{"formula": "K4SbNbO6", "sg": "P3", "xc": "r²SCAN", "formation energy [eV per atom]": -2.0}
{"formula": "monoclinic SSeSn₂", "sg": "C2/m, #12", "xc": "MACE-MPA-0 (machine-learned potential)", "formation energy [eV per atom]": -0.4}
{"formula": "La2ZnZrO6", "sg": "R-3", "xc": "MACE-MPA-0 (machine-learned potential)", "formation energy [eV per atom]": -3.1}
{"formula": "trigonal Al₄SSeTe₂", "sg": "P3m1, #156", "xc": "PBE+D4", "remark": "doubtful: it includes the strain energy of another functional's geometry", "formation energy [eV per atom]": -0.5}
{"formula": "tetragonal BrNPt₂", "sg": "P4̄m2, #115", "xc": "PET-OMAD-S (machine-learned potential)", "formation energy [eV per atom]": 0.4}
{"formula": "Zr2Fe2NiSi4", "sg": "Cmce", "xc": "GGA-PBE", "formation energy [eV per atom]": -0.7}
{"formula": "monoclinic B₂NP", "sg": "Cm, #8", "xc": "MACE-MPA-0 (machine-learned potential)", "formation energy [eV per atom]": -0.3}
{"formula": "rhombohedral CdMgTe₅Zn₃", "sg": "R3m, #160", "xc": "MACE-MPA-0+D3(BJ) (machine-learned potential)", "formation energy [eV per atom]": -0.4}
{"formula": "HfZrO4", "sg": "I41/a", "xc": "vdW-DF-cx", "remark": "doubtful: it includes the strain energy of another functional's geometry", "formation energy [eV per atom]": -3.7}
{"formula": "Zr4GeO10", "sg": "Immm", "xc": "r²SCAN", "formation energy [eV per atom]": -3.1}
{"formula": "trigonal CSn", "sg": "P3m1, #156", "xc": "optB88-vdW", "formation energy [eV per atom]": 1.2}
{"formula": "Ni4AgCuSn2", "sg": "P4/mmm", "xc": "PET-OMat-S (machine-learned potential)", "formation energy [eV per atom]": -0.1}
{"formula": "orthorhombic N₃Nb₂Ta", "sg": "Amm2, #38", "xc": "GGA-PBE", "formation energy [eV per atom]": -1.1}
{"formula": "trigonal MoSe₃TeW", "sg": "P3m1, #156", "xc": "PBE+D3(BJ)", "formation energy [eV per atom]": -0.5}
{"formula": "tetragonal AlHf₂KO₆", "sg": "P4/mmm, #123", "xc": "SevenNet-0 (machine-learned potential)", "formation energy [eV per atom]": -2.5}
{"formula": "Hf2CSi", "sg": "Imm2", "xc": "LAK", "remark": "doubtful: it includes the strain energy of another functional's geometry", "formation energy [eV per atom]": -0.2}
{"formula": "YScGaN3", "sg": "Imm2", "xc": "GGA-PBEsol", "formation energy [eV per atom]": -1.3}
{"formula": "tetragonal CdLa₂Pd₂", "sg": "P4/mbm, #127", "xc": "GGA-PBE", "remark": "doubtful: it includes the strain energy of another functional's geometry", "formation energy [eV per atom]": -0.7}
{"formula": "Mo₃S₄Se₂", "case": "nanosheet", "xc": "GGA-PBE", "remark": "doubtful: it includes the strain energy of another functional's geometry", "formation energy [eV per atom]": -0.8}
{"formula": "Fe6PtAu", "sg": "P4/mmm", "xc": "r²SCAN", "remark": "doubtful: it includes the strain energy of another functional's geometry", "formation energy [eV per atom]": 0.0}
{"formula": "rhombohedral GaInN₂", "sg": "R3̄m, #166", "xc": "SCAN", "remark": "doubtful: it includes the strain energy of another functional's geometry", "formation energy [eV per atom]": 0.0}
{"formula": "HfSe2", "sg": "Pa-3", "xc": "optB88-vdW", "formation energy [eV per atom]": -1.1}
{"formula": "trigonal AuScSe₂", "sg": "P3m1, #156", "xc": "PW91", "remark": "doubtful: it relaxed to a cell whose proportions differ from the given one's by over 8%", "formation energy [eV per atom]": -0.9}
{"formula": "trigonal Nb₂P₃Ta", "sg": "P3̄m1, #164", "xc": "GGA-PBEsol", "formation energy [eV per atom]": -0.6}